DFT results

compound & symmetry & case & functional & remark & result \\
\hline
hexagonal Ru & #194 & slip by 1/3[1-100] on the (0001) plane, 2% biaxial tensile strain in the plane & DFT-r2SCAN & not checked against measurements & γ$_{usf}$ with in-plane atomic positions held fixed and relaxation along the plane normal 1039 mJ/m²; fractional slip displacement at the energy maximum, relaxed only along the plane normal 0.58; ideal shear strength (atoms relaxed only normal to the slip plane) 18.49 GPa; generalized stacking fault energy (GSFE) at the end of the slip path, relaxed only normal to the fault plane 739 mJ/m² \\
aqueous cleavage of the Si-N bond of Si(OH)3-NHSiH3 (a cluster model of silicon nitride) by H2O2 (keeping its O-O bond) & - & 3 added explicit waters, c(etchant) = 1 mol/L, associative path instead of the lowest path located & ωB97M-V/SMD//B3LYP-D4 & this method missed its lab check; ωB97M-V's Si-N barriers are far below those from measured etch rates & Δ‡G at 25 °C (greatest increase from the reactants or any preceding local minimum) 100.6 kJ/mol \\
F on the N site at the 180° domain boundary on the (10-10) plane in wurtzite GaN & - & zigzag inversion domain boundary (IDB*), charge state q = +2, one defect per 99 Å² of wall, planar wall motion & LDA on r²SCAN+rVV10 geometries & not checked against measurements; uncorrected for its images' field, which can attract the wall & activation energy for the domain wall to step through the defect (easier direction) 2.791 eV; activation energy for the domain wall to step through the defect (harder direction) 3.368 eV; highest overall energy barrier for domain-wall motion past the defect in the easier direction 3.833 eV; overall activation energy for the domain wall to cross the defect, harder direction 3.874 eV \\
clean NiAl(110) surface & - & Cl atom (bonded to Al of the surface; one of 4 alike) of intact adsorbed SnCl4, adsorbate coverage of 1.08 per nm² & PBEsol ΔSCF on r²SCAN+rVV10 geometries & its lab check passed, but had no case like this; partly dissociated, with a bond stretched by over 18%; at best metastable, as a reacted form is lower & Cl 2p3/2 core-level binding energy relative to E$_F$ (calibrated against one experimental peak) 198.16 eV \\
zinc-blende BP & #216 & F interstitial & DD-RSH-CAM & a lower state may be missing; this method missed its lab check & most positive stable charge state 1 e; minimum stable charge state -1 e \\
a 5-layer stack of WS2 in AbA CaC AcA CaC AbA stacking & - & sites lettered from the bottom, anions in capitals & DFT (LDA) & not checked against measurements & VBM energy with the top-side vacuum level set to zero -5.360 eV; energy of the conduction band bottom with the top-side vacuum level set to zero -4.420 eV \\
one chlorine atom incorporated on the iridium sublattice of IrAl at 2.3 Å below the Al/Ir-terminated (110) face & - & off-site relaxation of Cl & RPBE on rescaled rev-vdW-DF2 geometries & the same calculation in rev-vdW-DF2 missed its lab check on pure metals; metastable, as the impurity lies over 1 eV lower away from the site & reaction energy for substituting Cl for Ir, consuming HCl(g) and yielding ½ H$_2$(g) and Ir(s) 4.74 eV; ΔE$_{seg}$ (this site minus the equivalent site at 4.4 Å depth) -1.01 eV \\
clean (110) surface of tungsten & - & reaction Mo(PhEt)2 → C16H19Mo* + H* (by C-H scission; Mo(PhEt)2 = bis(ethylbenzene)molybdenum) at a full inhibitor layer of bis(dimethylamino)dimethylsilane (bound by SiMe2(NMe2)2 → SiC4H12N* + C2H6N*; 1.3 per nm²), less one molecule per cell,, simulation cell cross-section 1.48 nm² & rev-vdW-DF2//r²SCAN+rVV10 & not checked against measurements; a structure isn't fully relaxed & apparent activation energy relative to the separated reactants -1.90 eV; change in transition-state energy on inhibition, inhibited minus uninhibited, most favourable site on each surface 1.35 eV; ΔE$_r$ for forming the adsorbed products from the non-interacting reactants -2.92 eV \\
a-InGaZnO$_4$ functionalized with OH at 6.9 groups/nm² & - & Ta atom (in C10H31N5Ta; bonded to 5 N, and to O of the surface) of reacted Ta(NMe2)5 (turned into C10H31N5Ta (with H from the slab, on Ga and O)), adsorbate coverage of 0.86 per nm² & HSE06 ΔSCF on r²SCAN+rVV10 geometries & not checked against measurements; one small patch, and a learned potential made the glass; the surface is metastable, as it has a lower form; other products may be lower; less sure for a transition metal in a compound & core-level Ta 4f7/2 binding-energy shift (relative to Ta bonded to 5 N in gaseous Ta(NMe2)5) 0.74 eV \\
bcc W(110) / 4 atomic planes of W2N (fcc metal with ordered N in half of its octahedral holes)(001) / bcc W(110) junction & - & layers given from bottom to top, coincidence supercell of 8:3:8 surface cells, strain ≤ 3%, close-packed directions rotated by 8° then 8° from one crystal to the next & r²SCAN + Landauer transport & this method missed its lab check on sharp joins of pure metals; an idealized interface; a layer is distorted or partly rebuilt; a lower structure may exist & RA 2.64 fΩ m²; electron reflection coefficient R (mean) 68.5 %; G/A (Landauer) 0.2595 ×10¹⁵ S/m² \\
indium-doped TiO$_2$ anatase (2 In in place of titanium and 1 vacant oxygen site in 24 formula units) & - & lowest-energy ordering found, stress-free Pmm2 structure, ideal anatase setting with a ≤ b & DFT-PBEsol & the same calculation in r2SCAN+rVV10 missed its lab check; the cell is polar, so this may be a frozen ferroelectric's response & soft-mode frequency ω$_s$ in the a direction 55 cm⁻¹; ω$_{soft}$ (E ∥ b) 238 cm⁻¹; polar soft-mode frequency ω$_{SM}$ along c 289 cm⁻¹; soft-mode fraction of the ionic dielectric constant along a 0.31; fraction of the b-axis ionic permittivity due to the soft mode 0.46; Δε$_{soft}$/ε$_{ion}$ along c 0.14 \\
gaseous BMe(NEt2) & - & name: (diethylamido)(methyl)boron & r²SCAN-D4//ωB97X-D3(BJ) & not checked against measurements & VIE 6.94 eV; IP_ad 5.51 eV \\